With PBEsol on HSE06 geometries, we obtain for Cu on Ga's site in β-Ga2O3 (space group C2/m) (charge -1, spin 1/2, on the Ga site with 6 O at a mean 2.00 Å, about C1 symmetry) a net unpaired spin on all copper atoms combined of 0.64 electrons, a net unpaired spin on all gallium atoms combined of 0.01 electrons and a net unpaired spin on all oxygen atoms combined of 0.34 electrons. Calculations on Cu on Zr's site in monoclinic ZrO2 (space group P21/c) (charge +1, spin 1, about C1 symmetry) with r2SCAN on HSE06 geometries (remark: a lower, rearranged state exists) yield a net unpaired spin on all copper atoms combined of 0.04 electrons, a net unpaired spin on all oxygen atoms combined of 2.03 electrons and a net unpaired spin on all zirconium atoms combined of -0.06 electrons. Calculations on Cu_i in alpha-quartz silicon(IV) oxide (charge 0, spin 1/2, about C2 symmetry) with r2SCAN on HSE06 geometries (remark: this charge is never the stable one) yield a net unpaired spin on all copper atoms combined of 0.35 electrons, a net unpaired spin on all oxygen atoms combined of 0.46 electrons and a net unpaired spin on all silicon atoms combined of 0.19 electrons. With HSE06 hybrid DFT, we obtain for Cu_Hf in ordered Hf0.5Zr0.5O2 (space group Pc) (polar orthorhombic phase, Hf and Zr in alternate (001) planes, charge +1, spin 2, about C1 symmetry) (remark: this charge is never the stable one; a lower, rearranged state exists) a net unpaired spin on all copper atoms combined of 1.01 electrons, a net unpaired spin on all hafnium atoms combined of -0.03 electrons, a net unpaired spin on all oxygen atoms combined of 3.04 electrons and a net unpaired spin on all zirconium atoms combined of -0.03 electrons. Calculations on Cu_Hf in m-hafnium dioxide (charge 0, spin 1/2, about C1 symmetry) with DD-PBE0 on HSE06 geometries (remark: a lower, rearranged state exists) yield a net unpaired spin on all copper atoms combined of 0.00 electrons, a net unpaired spin on all hafnium atoms combined of -0.03 electrons and a net unpaired spin on all oxygen atoms combined of 1.03 electrons. Calculations on Cu on Ga's site in wurtzite GaN (space group P63mc) (charge -1, spin 1/2, about Cs symmetry) with HSE06 hybrid DFT yield a net unpaired spin on all copper atoms combined of 0.73 electrons, a net unpaired spin on all gallium atoms combined of 0.01 electrons and a net unpaired spin on all nitrogen atoms combined of 0.26 electrons. Calculations on Cu on In's site in bixbyite In2O3 (space group Ia-3) (charge +1, spin 3/2, on the In site with 6 O at a mean 2.18 Å, about C1 symmetry) with PBEsol on HSE06 geometries (remark: the ground state is unsure; not a gapped ground state in this method) yield a net unpaired spin on all copper atoms combined of 0.89 electrons, a net unpaired spin on all indium atoms combined of 0.00 electrons and a net unpaired spin on all oxygen atoms combined of 2.11 electrons.